{"formula": "periclase (MgO)", "case": "Pd on the Mg site (Pd_Mg), charge -1, spin 1/2, about D4h symmetry, nucleus: Pd with 6 O at 2.24 to 2.38 Å, part of the defect and with the most spin", "xc": "HSE06", "remark": "transition-metal guests' couplings missed their lab check; the orbital term is left out, and may be large", "smallest-magnitude principal value of the ¹⁰⁵Pd hyperfine tensor [MHz]": 75.3, "principal ¹⁰⁵Pd hyperfine coupling of middle magnitude [MHz]": 75.3, "¹⁰⁵Pd principal hyperfine coupling of largest magnitude [MHz]": 212, "A_iso core-polarization term for ¹⁰⁵Pd [MHz]": 27.2}
{"formula": "beta-Si₃N₄", "sg": "P6₃/m", "case": "Pd on the Si site (Pd_Si), charge -2, spin 1, about Cs symmetry, nucleus: Pd with 4 N at 2.03 to 2.06 Å, part of the defect and with the most spin", "xc": "HSE06", "remark": "transition-metal guests' couplings missed their lab check; the orbital term is left out, and may be large", "smallest-magnitude principal value of the ¹⁰⁵Pd hyperfine tensor [MHz]": 29.9, "principal ¹⁰⁵Pd hyperfine coupling of middle magnitude [MHz]": 58.9, "¹⁰⁵Pd principal hyperfine coupling of largest magnitude [MHz]": 66.7, "A_iso core-polarization term for ¹⁰⁵Pd [MHz]": 20.5}